compound  symmetry  observed  theory  remark  result
orthorhombic Zr$_2$ZnAl  Pmmm  -  HSE  -  heat of formation -0.37 eV atom⁻¹
cubic Mn$_3$Ga  Fm$\bar{3}$m  Mn3Ga (cubic D0_3, Fm-3m): saturation moment per atom = 0.133 μB (film, 300 K, on V-buffered MgO, possible atomic disorder)  r²SCAN  -  net magnetic moment μ 0.95 μ_B/atom
rhombohedral SrPtGe$_2$  R$\bar{3}$m  -  MACE-MPA-0 (machine-learned potential)  -  lowest zone-center optical phonon frequency (negative if imaginary) 77.18 cm⁻¹
monoclinic C$_5$H$_3$Cl$_2$HgI$_2$N  C2/c  -  rev-vdW-DF2  doubtful: it includes the strain energy of another functional's geometry  heat of formation -0.16 eV atom⁻¹